First-principles data

| Crystal | Case | Functional | Shortest Zn-Zn distance within the cluster [Å] | Shortest distance to a surface Ge atom [Å] | Net Bader charge on the cluster [e] | Net Hirshfeld spin moment on the cluster [μB] | Adhesion energy against the free cluster frozen in this shape (positive if bound) [eV] |
|---|---|---|---|---|---|---|---|
| a 5-atom Zn cluster on bare Ge(100), with buckled dimers (p(2×2)) | lowest flat-lying form | r²SCAN+rVV10 | 2.40 | 2.45 | 1.03 | 0.0 | 7.46 |